Computed values

According to r2SCAN, nickel replacing aluminum in Al3Zr in I4/mmm, tetragonal (Al on 4e sites, Al3Zr prototype (D0_23)) (remark: not checked against measurements) has a formation energy relative to that of Ni's most stable site (extreme Al-rich limit, where a native defect costs no energy) of 1.32 eV, a formation energy relative to that of Ni's most stable site (extreme Zr-rich limit, where a native defect costs no energy) of 0.39 eV and a formation energy relative to that of Ni's most stable site (chemical potentials midway between their two extremes) of 0.39 eV.
According to r2SCAN, nickel replacing silicon in NbSi2 in P6222, hexagonal (remark: not checked against measurements) has a formation energy relative to that of Ni's most stable site (extreme Nb-rich limit, where a native defect costs no energy) of 0.00 eV, a formation energy relative to that of Ni's most stable site (extreme Si-rich limit, where a native defect costs no energy) of 3.18 eV and a formation energy relative to that of Ni's most stable site (chemical potentials midway between their two extremes) of 0.00 eV.